When cubic Hg3CaF8 [Pm-3m, no. 221] is calculated with PBEsol (remark: doubtful), the m_h* (harmonic average over directions) is 2.476 m_e.